HSE06 gives ordered Hf0.5Zr0.5W2 (F-43m, #216) a formation energy of -0.15 eV/atom.

OFR2 gives NbSiSe (P4/nmm) (remark: doubtful: it includes the strain energy of another functional's geometry) a formation energy of -0.72 eV/atom.

vdW-DF3-opt1 predicts that ordered Al0.5In0.5B2NSb2 (Cm, #8) (remark: doubtful: it includes the strain energy of another functional's geometry) has a formation energy of 0.06 eV/atom.

HSE06 gives Y4CuZn2Ga (R-3m, #166) (remark: doubtful: it includes the strain energy of another functional's geometry) a formation energy of -0.43 eV/atom.

In experiments on Ce2S3 (phase not stated), the formation enthalpy is -284 kcal/mol (298 K). r2SCAN gives dicerium trisulfide (Ce2S3) (Pnma, #62) (remark: doubtful: it includes the strain energy of another functional's geometry) a formation energy of -2.38 eV/atom.

HSE06 gives Bi4S3OTe2 (C222, #21) (remark: doubtful: it includes the strain energy of another functional's geometry) a formation energy of -0.20 eV/atom.

LDA gives Y6Al2C (Fm-3m, #225) (remark: doubtful: it includes the strain energy of another functional's geometry) a formation energy of -0.33 eV/atom.

PBEsol predicts that ordered Cu2HgSiTe1.5S2.5 (Pm, #6) has a formation energy of -0.25 eV/atom.

AM05 predicts that Ti6Nb3Fe2Co (Cmmm, #65) (remark: doubtful: it includes the strain energy of another functional's geometry) has a formation energy of -0.18 eV/atom.

PET-OMat-S (machine-learned potential) predicts that Ca3AuIn3Ge2 (P-62m) has a formation energy of -0.59 eV/atom.

r2SCAN+SOC predicts that Au3Ag4In2 (C2/m, #12) (remark: doubtful: it includes the strain energy of another functional's geometry) has a formation energy of -0.12 eV/atom.

PBEsol gives SrMgZnGe2 (I-4m2, #119) a formation energy of -0.43 eV/atom.